Simulation summary

When the product complex of the gas-phase reaction Ru(cyclo[CHCHCHCHN])(EtCp) + Si(OH)3(Si(OH)3) → Ru(Si(OH)3)(EtCp) + Si(OH)3(cyclo[NCHCHCHCH]) (singlet; second reactant: a molecular model of an oxygen vacancy, which is an Si-Si bond; surface modeled: silica) is calculated with ωB97M-V//ωB97X-D3(BJ) (remark: not checked against measurements), the enthalpy minus the summed enthalpies of the isolated reactants, all at 298 K is -89.8 kJ mol⁻¹.

We ran r²SCAN on HSE06 geometries on Sc on Zr's site next to Ta on Zr's site in monoclinic ZrO2 (space group P21/c) (charge -1, spin 1/2, about C1 symmetry) and found that its total spin population on the O atoms is 0.24 electrons, its total spin population on the Sc atoms is 0.00 electrons, its total spin population on the Ta atoms is 0.59 electrons and its total spin population on the Zr atoms is 0.17 electrons.

When the adsorbed Al atom on suspended monolayer GeS with the puckered, black-phosphorus-like structure is calculated with HSE06 hybrid DFT (remark: the defect holds the carrier little better than the perfect sheet does; such values missed their lab check), the (+2/+1) CTL above the VBM is -0.50 eV, the (+2/+1) CTL below the CBM is 2.96 eV and the position of the +2/+1 defect transition level relative to E_vac is -6.09 eV.

We ran r2SCAN meta-GGA on Nb on Si's site at the C core of the 90° Shockley partial in SiC (space group F-43m) (Burgers vector 1/6⟨112⟩, line along ⟨110⟩, glide plane (111), core structure: glide set, with the double-period reconstruction, one defect per 12.3 Å of line) (remark: this method missed its lab check in Si) and found that its dislocation binding energy for a Fermi level 0.52 eV above the valence band maximum, positive if attractive is 0.98 eV and its dislocation binding energy for a Fermi level 1.72 eV above the valence band maximum, positive if attractive is 2.41 eV.